Calculated properties

Compound, Space group, Case, Method, Remark, Result
Ga2InPAs2, P3m1, "Ga_i^0, 36-atom supercell", DFT-LDA, -, computed energy separation between the highest filled and lowest empty states 0.000 eV
In5ZnRh2, P4_2/m, "Zn_In^0 (2-fold site), 32-atom supercell", BEEF-vdW, -, average DOS within approximately ±0.4 eV of the Fermi level 0.331 states/eV per atom
Sn3Co2RuSc3(10-10) surface, P-62m, 19.2 Å thin film, r2SCAN meta-GGA, -, net magnetic moment μ 0.04 μB/atom
CdTl2GeSe4, I-42m, "V_Tl^0, 32 atoms per supercell, pure elements as reference", HSE06 hybrid DFT, doubtful: it includes the strain energy of another functional's geometry, energy of formation 1.53 eV
Ga2AuMg2, C2/m, -, HSE06 hybrid DFT, -, average DOS within approximately ±0.4 eV of the Fermi level 0.264 states/eV per atom
Co4Rh, P-6m2, -, BLYP, -, average DOS within approximately ±0.4 eV of the Fermi level 1.140 states/eV per atom; spin polarization near the Fermi level -29.45 %; largest on-site spin moment 1.770 Bohr magnetons
TiBi, P4/nmm, "sheet, 1 layer", PET-MAD-S 1.6 (machine-learned potential), doubtful: it includes the strain energy of another functional's geometry, formation energy from the elements -0.16 eV atom⁻¹
In3Ni7(100) surface, C2/m, 19.5 Å thin film, DFT (PBEsol), -, surface energy 1.58 J/m2
In6AlGaSe6S2, P1, -, optB88-vdW, -, harmonic average of the effective mass of holes over crystal directions 0.264 m_e
FeCa2N2(001) surface, C2/m, 16.9 Å thin film, r2SCAN meta-GGA, not the ground state; doubtful: so small a gap may close between the k-points, computed bandgap 0.04 eV
In4Ni3(110) surface, C2/m, 7.8 Å thin film, HISS, -, work function φ 4.17 eV
Co5Ru4NbTa2, Pm, "V_Ru^0 (next to 6 Co, 1 Nb, 2 Ru and 3 Ta), 24 atoms per supercell, pure elements as reference", HSE06 hybrid DFT, doubtful: it includes the strain energy of another functional's geometry, energy of formation 2.68 eV
TiSi3C4, Amm2, "neutral Si vacancy (site 1 of 2), 64-atom cell", r2SCAN meta-GGA, -, average outward movement of the atoms coordinating the defect site -0.782 Å; maximum change in position of a host atom 2.353 Å
V2Ti3HfSi4Ge2, Pmm2, -, r2SCAN meta-GGA, doubtful: the cell and its end members may not have kept one structure, ΔE_mix vs. Cmmm Ti2VSi2Ge and Cmmm Hf2VSi2Ge 9.105 meV atom⁻¹
Zn3MgSr4, Pmm2, "Mg_Sr^0 (next to 7 Zn), 32-atom supercell", vdW-DF2, -, average DOS within approximately ±0.4 eV of the Fermi level 0.848 states/eV per atom
Ni3GeTe2, P6_3/mmc, "free-standing 2D crystal, 1 ML", rMS-RPBEl, -, work function φ 4.19 eV